A carbon–magnesium defect pair (C_N–Mg_Al) in wurtzite AlN (space group P6_3mc) (charge +1, spin 1/2, about C1 symmetry, nucleus: Al with 3 N at 1.86 to 1.88 Å and 1 C at 1.93 Å, 1.93 Å from the atom with the most spin) was studied in DD-PBE0 on HSE06 geometries (remark: this charge is never the stable one; the isotropic part lacks core polarization), where its isotropic hyperfine parameter a for ²⁷Al equals -24.9 MHz and its ²⁷Al anisotropic hyperfine constant b (A∥ = a + 2b) equals -0.46 MHz.
An O atom (bonded to 2 Hf at 1.96 to 1.98 Å with an angle of 107°; 2.3 Å from the defect's centre; 3.4 Å into the monoclinic HfO2(001) from the electrode's outer plane) at an O vacancy (2.1 Å into the monoclinic HfO2(001) from the electrode's outer plane) in a stack of TaC(001)/m-HfO2(001)/TaC(001) MIM structure was studied in r²SCAN ΔSCF (remark: atoms' shifts narrowly missed their lab check; one small model of the interface; the stack has a lower, rebuilt form; atoms move off their sites; the shift's zero is unsure by a few tenths of an eV), where its O 1s binding energy minus its mean over atoms 3 to 5.5 Å from the metal in monoclinic HfO2(001) without the defect equals -0.82 eV.
An O atom (bonded to 2 In and 1 Ga; 3.10 Å from the defect) (the higher in coupling of 2 such) at an O vacancy holding one H (charge -1; as H on metal; the missing O was bonded to 1 In and 2 Ga; nearest metals Ga at 1.8 Å, In at 2.1 Å, Ga at 2.4 Å, In at 3.0 Å and Ga at 3.6 Å) in amorphous In-Ga oxide (In:Ga = 1:2) was studied in HSE06 on r²SCAN geometries (remark: such values missed their lab check; a learned potential made the glass; it may ionize in a larger cell; metals trap two of the electrons, and in HSE06 such forms are almost never as stable as charge +1), where its ¹⁷O quadrupolar coupling constant C_Q equals 5.40 MHz.
polar orthorhombic (Pca21) ZrO2 with Zn on 3.12% of the cation sites and compensating vacancies on 1.56% of the O sites ((001) film at +2% biaxial strain, one quasi-random Zr31ZnO63 cell) was studied in r²SCAN+rVV10, where its mean Z* of Zn equals 2.39 e, its mean Z* of Zr equals 5.34 e and its mean Z* of O equals -2.67 e.
Within LAK ΔSCF on r²SCAN geometries, an O atom (neighbours Ga at 1.88 Å (which has 4 O), In at 2.18 Å (5 O), In at 2.25 Å (4 O), In at 2.34 Å (5 O); 2.6 Å from the defect) at an O vacancy (charge 0; the missing O was bonded to 3 In; nearest metals In at 1.9 Å, In at 2.0 Å, In at 2.6 Å, Ga at 2.7 Å and Ga at 3.2 Å) in amorphous phase of In-Ga-Zn-O with 2:1:3 cation stoichiometry (remark: not checked against measurements; a learned potential made the glass) is found to have an O 1s XPS binding energy shift vs. the mean over O atoms in the defect-free film of -0.15 eV.
The recoil ejection of HfBr from the surface of reconstructed clean monoclinic HfO2(001) after O → 2 Br replacement at a density of 2.8 per nm² (kick along the outward normal to the group HfBr as a whole, which has 3 Hf-O and 1 Hf-Br bonds to the surface and whose Hf lies 2.47 Å below the highest atom, 1.06 nm² cell at 0 K) was studied in r2SCAN, where its mean d_Hf-O to the surface prior to the kick equals 1.99 angstrom, its d(Hf–Br) for the bond to the surface before the kick equals 2.73 angstrom, its intragroup Hf-Br bond length before the kick equals 2.51 angstrom, its Q_Bader(group) before recoil equals 1.84 e, its pre-kick Bader charge of the kicked Hf equals 2.44 e and its average net atomic charge (Bader) per Br atom bonded to it before the recoil is applied equals -0.66 e.
A nitrogen–nitrogen defect pair (N_O–N_O) in sinoite (Si2N2O) (charge +1, spin 1/2, about Cs symmetry, nucleus: Si with 4 N at 1.69 to 1.84 Å, 2.7 Å from the atom with the most spin, mean of 2 alike) was studied in HSE06 (remark: the isotropic part lacks core polarization), where its ²⁹Si A-tensor principal component of least magnitude equals 11.0 MHz, its middle principal silicon-29 HFC value by magnitude equals 12.8 MHz and its largest-magnitude principal component of A(²⁹Si) equals 14.3 MHz.
Within G0W0@ωB97X-D3(BJ)//ωB97X-D3(BJ), gaseous Sn(GeH3)Cl3 (name: trichloro(germyl)tin) (remark: not checked against measurements) is found to have a binding energy of occupied level 2, counted from the highest, with levels of like energy grouped of 11.8 eV, a binding energy of occupied level 3, counted from the highest, with levels of like energy grouped of 12.2 eV, a binding energy of occupied level 4, counted from the highest, with levels of like energy grouped of 13.0 eV, a binding energy of occupied level 5, counted from the highest, with levels of like energy grouped of 13.2 eV, a binding energy of occupied level 6, counted from the highest, with levels of like energy grouped of 13.7 eV and a binding energy of occupied level 7, counted from the highest, with levels of like energy grouped of 16.7 eV.
Within r²SCAN+rVV10, a surface Si atom (bonded to 2 Si and Ge, and to In of the adsorbate; level with the adsorbate-free surface's top heavy atom) beside the adsorbed product of the step Si-H* + InMe3 → Si-InMe2* + CH4 on dimerized (100) surface of Si0.5Ge0.5 with (2×1) periodicity and one hydrogen atom adsorbed on each dimer atom (coverage 0.82 per nm²) (remark: one random arrangement of the alloy; the product may have lower forms) is found to have a minimum Si–Si bond length of 2.35 angstrom, a longest Si-Si bond distance of 2.36 angstrom, an internuclear distance of the silicon-germanium bond of 2.48 angstrom and a Si–In(ads) bond length of 2.61 angstrom.
the transition state of the gas-phase protolysis MnCp2 + PH3 → Mn(PH2)Cp + CpH (sextet path) was studied in ωB97X-D3(BJ), where its magnitude of the imaginary wavenumber equals 1241 1/cm, its Hirshfeld fragment charge (first reactant) equals 0.02 e and its net spin population on the first reactant fragment equals 4.89.
A Cl atom (bonded to 3 Ta of the surface) of the adsorbed product of the step AlCl3 → AlCl2* + Cl* on Ta(110) (clean surface) (coverage 0.81 per nm²) was studied in PBEsol ΔSCF on r²SCAN+rVV10 geometries (remark: its lab check passed, but had no case like this; the product may have lower forms), where its Cl 2p3/2 core-level binding energy (CLBE, Fermi-level reference, aligned to one measured peak) equals 199.76 eV.
The reaction Ta-O-H* + GaMe3 → Ta-O-GaMe2* + CH4 (next cycle's ligand exchange; following O-H* + TaCl5 → O-TaCl4* + HCl and then O-TaCl4* + H2O → O-TaCl3(OH)* + HCl and then O-TaCl3(OH)* + H2O → O-TaCl2(OH)2* + HCl and then O-TaCl2(OH)2* + H2O → O-TaCl(OH)3* + HCl and then O-TaCl(OH)3* + H2O → O-Ta(OH)4* + HCl; the grafted Ta is bonded to one O and one OH of the surface) on (101) face of α-cristobalite (SiO2) bearing 4.9 single silanols (≡Si–OH) per square nanometre (1.63 nm² cell) was studied in r²SCAN+rVV10 (remark: other bonds change too), where its d_Ga–O (newly formed bond, final state) equals 2.03 angstrom.
Within r²SCAN with half a core hole, an O atom (neighbours Ga at 1.80 Å (which has 4 O), Zn at 1.88 Å (4 O), Zn at 1.95 Å (5 O)) in InGaZnO4 (amorphous, low density, 5.53 g/cm³) (defect-free, quenched sample 5, 1 eV broadening, energy scale calibrated to ZnO's measured peak) (remark: such values missed their lab check; a learned potential made the glass) is found to have a leading-edge position of the O K-edge XAS at σ_abs = 0.25 Mb of 532.53 eV, an intensity-weighted mean energy of the O K-edge absorption (528–548 eV) of 538.98 eV, an energy of the 1st of 3 peaks in the oxygen K-edge X-ray absorption spectrum of 534.7 eV, an energy of the 2nd of 3 maxima in the oxygen K-edge X-ray absorption spectrum of 536.2 eV and an energy of the 3rd of 3 absorption maxima at the oxygen K edge of 538.5 eV.
the isolated Zr adatom on Ir(111) at an A step (square microfacet) was studied in transition-state theory on PBEsol with r²SCAN+rVV10's prefactor (remark: the same calculation in r2SCAN+rVV10 missed its lab check on barriers), where its terrace diffusion hop rate per path at 25 °C equals 520000 s⁻¹, its terrace diffusion hop rate per path at 100 °C equals 1.2e+07 s⁻¹, its terrace diffusion hop rate per path at 250 °C equals 4e+08 s⁻¹ and its terrace diffusion hop rate per path at 400 °C equals 2.8e+09 s⁻¹.
Within RPBE//rev-vdW-DF2, N2H4* → NH2NH* + H*, Ru(0001), 1.3 chd nm⁻² precoverage (1.59 nm² cell, chd: 1,3-cyclohexadiene) (remark: the search may have missed a lower arrangement of the layer) is found to have an activation barrier relative to the adsorbed reactant of 0.88 eV and a reverse barrier height, Eb,rev, from products at infinite separation on the surface of 1.58 eV.
Within r²SCAN+rVV10, (La, Na) co-doped Ruddlesden-Popper Sr4Ti3O10 (1 La and 1 Na on Sr sites per 2 formula units) (lowest arrangement found, stress-free, space group P1) (remark: not checked against measurements; the Ruddlesden-Popper cell can't hold tilts that may lower it) is found to have an average Na–ligand bond length of 2.669 angstrom, a length of the shortest bond to any sodium atom of 2.459 angstrom, an effective CN of Na atoms of 8.4, a maximum deviation of sodium from its ideal crystallographic position of 0.07 angstrom, an average Sr–ligand bond length of 2.689 angstrom and a length of the shortest bond to any strontium atom of 2.442 angstrom.
Within finite-field PBEsol, those unreacted Si-H bonds that were held in place (14 per cell) around the step Cl* + H* → HCl(g) (with one atom from each of two neighbouring top atoms that aren't dimerised (SiH-Cl and GeH-H); each site atom also has an outer H) on otherwise H-terminated Si(001)-2×1 (2.4 nm² cell) (remark: not checked against measurements; the product may have lower forms; each bond is taken as a local mode) is found to have a total stretching-mode intensity IIR after the reaction step (surface-normal field) of 186 km/mol.
Within r2SCAN, Zn substituting for Al at the (112)[1-10] symmetric tilt grain boundary in θ-CuAl2 (1.21 solute atoms per nm²) (remark: not checked against measurements; may include another fault beside the boundary; a lower structure may exist) is found to have a lowest segregation energy relative to the same kind of site in bulk CuAl2 (negative if bound) of -0.32 eV.
An N atom (bonded to 2 C and Ge; N-C 1.47 to 1.48 Å, N-Ge 1.89 Å) of intact adsorbed Ge(NMe2)4 on Cu(111) (clean surface) (coverage 1.14 per nm²) was studied in RPBE ΔSCF on r²SCAN+rVV10 geometries (remark: not checked against measurements; the hole is probably overscreened in this small cell), where its core-level N 1s binding-energy shift (relative to N bonded to 2 C and Ge in gaseous Ge(NMe2)4, after adding the adsorbate-free surface's work function) equals 0.35 eV.
A phosphorus dopant on an arsenic site in Al4Sb3As (space group P-43m) (an ordered alloy) was studied in r²SCAN+rVV10, where its Bader charge on P for defect charge state q = 0 equals -2.16 e.
the reaction HCOOH* → HCO* + OH* on Mo(321) precovered with 1.2 C6H6 per nm² (1.67 nm² cell) was studied in RPBE//rev-vdW-DF2 (remark: the clean surface's cell may differ in width), where its transition-state energy relative to that on the clean surface, both referenced to the gas phase equals -0.04 eV.
Within r²SCAN+rVV10, the removal of one surface atom as SrF2(g) on TiO2-terminated tetragonal SrTiO3(001), initially clean, with 7.4 HF nm⁻² adsorbed (1.21 nm² cell) (remark: not checked against measurements; a rebuilt layer, which a real surface needn't reach; an upper bound) is found to have a removal energy of the most easily removed site found, with surface species providing any ligands of 5.58 eV.
A Si dangling bond (backed by three Si, a centre of the Pb family) near the interface of SiO2 on Si(001) (model 2) (1.1 Å into the Si from interface 1, total charge -1, reaction: Si-H → H in one of that atom's back bonds) was studied in HISS + transition-state theory with a kT/h prefactor (remark: one path at one site in one model; a carrier stays in the bands, so the reacting atoms have another charge; the same calculation in HSE06 missed its lab check), where its log10(k_forward [s⁻¹]), ZPE included, at 125 °C equals -10.3, its log10(k_forward [s⁻¹]), ZPE included, at 400 °C equals -0.6, its log10(k_rev/s⁻¹) with zero-point energy correction at 125 °C equals 9.3 and its log10(k_rev/s⁻¹) with zero-point energy correction at 400 °C equals 11.0.
Within ωB97M-V//ωB97X-D3(BJ), the gas-phase dissociation AlCl2(iPr-amd)⁺ → AlCl(iPr-amd)⁺ + Cl (iPr-amd: N,N'-diisopropylacetamidinato) (remark: not checked against measurements) is found to have a D(0 K) of 2.67 eV.
Within DD-PBE0 on HSE06 geometries, copper at a substitutional site in α-Ge (at the measured lattice, charge -1, spin 1, about C3v symmetry, nucleus: Ge with 4 Ge at 2.45 Å, 6.2 Å from the atom with the most spin, mean of 3 alike) (remark: the ground state is unsure; probably depends on the cell's size; sensitive to the k-mesh; the isotropic part lacks core polarization) is found to have a ⁷³Ge isotropic HF parameter a of -1.52 MHz and a ⁷³Ge axial hyperfine parameter b (defined by A∥ = a + 2b) of -0.57 MHz.
Within DD-PBE0 on HSE06 geometries, a manganese–zinc defect pair (Mn_Ga–Zn_Ga) in wurtzite GaN (charge 0, spin 3/2, about Cs symmetry, nucleus: Ga with 4 N at 1.94 to 1.98 Å, 3.18 Å from the atom with the most spin, mean of 2 alike) (remark: the isotropic part lacks core polarization) is found to have an isotropic hyperfine parameter a(⁶⁹Ga) of 12.2 MHz and a b(⁶⁹Ga) (axial hf term, A∥ = a + 2b) of 0.78 MHz.
The band of the antisymmetric N-H stretch of weakly hydrogen-bonded NH2 bonded to Si (one mode per cell) at the reacting site after the step N-H* + Si(nPr)(OMe)3 → N-Si(nPr)(OMe)2* + MeOH on β-Si3N4(0001) with 6.0 NH2 and 6.0 NH per nm² (1.5 nm² cell) was studied in r²SCAN+rVV10 (remark: such values missed their lab check in r2SCAN+rVV10; the product may have lower forms), where its harmonic wavenumber equals 3594 1/cm and its harmonic wavenumber with deuterium substituted for hydrogen equals 2650 1/cm.
Within LC-ωPBE-D3(BJ)/SMD//B3LYP-D4, Si–O bond cleavage in SiF3-OHf(OH)3 (hafnium silicate cluster model) by H3PO4 in aqueous solution (3 further explicit waters, etchant at 1 mol/L, associative path) (remark: this method missed its lab check; the change with temperature is unreliable; the metal has fewer neighbors than in many solids, so may react far more easily than its film; the metal may hold too few waters; forms with a further bridge, which can be much lower, were left out) is found to have a log₁₀(k_TST/s⁻¹) per bond (80 °C, [etchant] = 1 M) of 4.0 and a log₁₀(k_TST/s⁻¹) per bond (160 °C, [etchant] = 1 M) of 5.9.
An O atom (bonded to 2 In, 1 Ga and 1 Zn at 1.96 to 2.23 Å) in amorphous phase of In-Ga-Zn-O with 1:4:1 cation stoichiometry (defect-free, quenched sample 8) was studied in r²SCAN with semicore states (remark: such values missed their lab check; a learned potential made the glass), where its ¹⁷O quadrupolar coupling constant C_Q equals 2.04 MHz.
Within PBEsol on rescaled r²SCAN geometries, a free-standing 1.91 nm thick (10-10) film of Re (space group P63/mmc) (16 atomic layers, both faces Re-terminated and cut 0.80 Å above the next layer, 300 K, current along [1-210]) (remark: not checked against measurements) is found to have a ballistic Landauer conductance per unit width at μ − EF = -0.2 eV of 26.8 G₀/nm, a ballistic Landauer conductance per unit width at μ − EF = -0.1 eV of 26.5 G₀/nm, a ballistic Landauer conductance per unit width at μ − EF = +0.1 eV of 26.2 G₀/nm and a ballistic Landauer conductance per unit width at μ − EF = +0.2 eV of 26.6 G₀/nm.
the gas-phase dissociation CoCp(NMe3) → Co(NMe3) + Cp was studied in r²SCAN-D4//ωB97X-D3(BJ) (remark: not checked against measurements), where its ΔE_diss(0 K) equals 3.54 eV.
Within r²SCAN+rVV10, P42/nmc-phase Hf0.5Zr0.5O2 with 12.5% La and 6.25% Ti cation substitution, compensated by vacancies on 3.12% of the O sites (stress-free, one quasi-random Hf13Zr13La4Ti2O62 cell) (remark: the tetragonal cell is distorted, and is tetragonal only on average) is found to have an average Bader charge of La of 2.16 e.